formula & space group & system & theory & remark & result \\
\hline
BaHgO$_{2}$ & R$\bar{3}$m & (0001) plane strained biaxially by -0.5% & r²SCAN & - & ΔE vs. the undeformed cell 0.375 meV/atom; average in-plane normal stress (+ tensile, − compressive) -0.330 GPa \\
CuAu-ordered GaAlN2 & P-4m2 & -1% biaxial strain in the (001) plane & r²SCAN+rVV10 & - & ΔE vs. the undeformed cell 2.013 meV/atom; average in-plane normal stress (+ tensile, − compressive) -2.943 GPa \\
B2 CuPd & - & (001) plane strained biaxially by -1.2% & SevenNet-0 (machine-learned potential) & - & ΔE vs. the undeformed cell -0.288 meV/atom; average in-plane normal stress (+ tensile, − compressive) 0.299 GPa \\
tetragonal platinum monosulfide & - & (001) plane strained biaxially by -2% & AM05 & - & ΔE vs. the undeformed cell 7.241 meV/atom; average in-plane normal stress (+ tensile, − compressive) -3.147 GPa \\
wurtzite zinc sulphide & P6$_{3}$mc & (0001) plane strained biaxially by +0.75% & GGA-PBEsol & - & ΔE vs. the undeformed cell 0.770 meV/atom; average in-plane normal stress (+ tensile, − compressive) 1.160 GPa \\
BGaNP & P3m1 & (0001) plane strained biaxially by -1.5% & CHGNet 0.3.0 (machine-learned potential) & - & ΔE vs. the undeformed cell 3.439 meV/atom; average in-plane normal stress (+ tensile, − compressive) -2.363 GPa \\
bcc lithium metal & - & (111) plane strained biaxially by -2.25% & PET-OMat-S (machine-learned potential) & - & ΔE vs. the undeformed cell 1.875 meV/atom; average in-plane normal stress (+ tensile, − compressive) -0.668 GPa \\
zinc-blende boron nitride & - & uniaxial strain ε = +2.4% along [001] & non-SCC DFTB (tight binding) & - & ΔE vs. the undeformed cell 6.925 meV/atom; longitudinal stress in uniaxial tension (+) or compression (−) 14.44 GPa \\
zinc-blende cadmium telluride & - & (001) plane strained biaxially by +1% & LAK & - & ΔE vs. the undeformed cell 0.882 meV/atom; average in-plane normal stress (+ tensile, − compressive) 0.402 GPa \\
ordered Cd$_{0.5}$Zn$_{0.5}$S & P$\bar{4}$m2 & (001) plane strained biaxially by +2.4% & Stillinger-Weber (force field) & - & ΔE vs. the undeformed cell 9.707 meV/atom; average in-plane normal stress (+ tensile, − compressive) 2.855 GPa \\
rock-salt zirconium monocarbide & Fm$\bar{3}$m & +3.38% shear, axes [110] and [001] & PET-OMAD-S (machine-learned potential) & - & ΔE vs. the undeformed cell 5.243 meV/atom; stress in shear 4.205 GPa \\
zinc telluride (ZnTe) & F$\bar{4}$3m & (001) plane strained biaxially by +0.8% & PBE+D3(BJ) & - & ΔE vs. the undeformed cell 0.700 meV/atom; average in-plane normal stress (+ tensile, − compressive) 0.484 GPa \\
AlAsInP & P3m1 & ε$_{biax}$ = +1.5% in the (0001) plane, all other strains zero & PBE+D3(BJ) & - & ΔE vs. the undeformed cell 5.490 meV/atom; average in-plane normal stress (+ tensile, − compressive) 2.331 GPa \\
cubic mercury(II) fluoride & - & uniaxial strain ε = -0.8% along [111] & PBE+D3(BJ) & - & ΔE vs. the undeformed cell 0.082 meV/atom; longitudinal stress in uniaxial tension (+) or compression (−) -0.179 GPa \\
zinc-blende InP & F-43m & -1.5% uniaxial strain along [001] & rev-vdW-DF2 & - & ΔE vs. the undeformed cell 0.953 meV/atom; longitudinal stress in uniaxial tension (+) or compression (−) -0.758 GPa \\
ordered In$_{0.5}$Ga$_{0.5}$N & R3m & uniaxial strain ε = +1% along [0001] & PET-OMAD-S (machine-learned potential) & - & ΔE vs. the undeformed cell 1.112 meV/atom; longitudinal stress in uniaxial tension (+) or compression (−) 2.637 GPa \\
fcc copper & - & (001) plane strained biaxially by +1.6% & GGA-PBEsol & doubtful & ΔE vs. the undeformed cell 1.654 meV/atom \\
Ruddlesden-Popper Sr2TiO4 & I4/mmm & -1% uniaxial strain along [001] & PET-MAD-S 1.6 (machine-learned potential) & - & ΔE vs. the undeformed cell 0.923 meV/atom; longitudinal stress in uniaxial tension (+) or compression (−) -2.144 GPa \\
AlBN2 & P3m1 & -1.5% uniaxial strain along [1-100] & PET-OMat-S (machine-learned potential) & - & ΔE vs. the undeformed cell 2.041 meV/atom; longitudinal stress in uniaxial tension (+) or compression (−) -5.247 GPa \\
rock-salt NbC & Fm-3m & +3% biaxial strain in the (001) plane, other dimensions held & MACE-MPA-0 (machine-learned potential) & - & ΔE vs. the undeformed cell 46.99 meV/atom; average in-plane normal stress (+ tensile, − compressive) 19.97 GPa \\
Ga$_{3}$NP$_{2}$ & I$\bar{4}$m2 & (001) plane strained biaxially by +1.5% & GGA-PBEsol & - & ΔE vs. the undeformed cell 3.160 meV/atom \\
zinc-blende aluminum arsenide & F$\bar{4}$3m & uniaxial strain ε = -3% along [110] & DFT-LDA & - & ΔE vs. the undeformed cell 7.289 meV/atom; longitudinal stress in uniaxial tension (+) or compression (−) -3.511 GPa \\
beta-cristobalite silicon dioxide & I$\bar{4}$2d & (001) plane strained biaxially by +3% & PET-OMAD-S (machine-learned potential) & - & ΔE vs. the undeformed cell 3.316 meV/atom; average in-plane normal stress (+ tensile, − compressive) 1.131 GPa \\
2H-aluminum nitride & - & (0001) plane strained biaxially by -0.5% & MEAM (force field) & - & ΔE vs. the undeformed cell 0.584 meV/atom; average in-plane normal stress (+ tensile, − compressive) -1.817 GPa \\